First-principles data

rhombohedral NaSbSe2 (No. 166) was studied in SevenNet-l3i5+D3(BJ) (machine-learned potential), where its volume per atom equals 25 Å³/atom.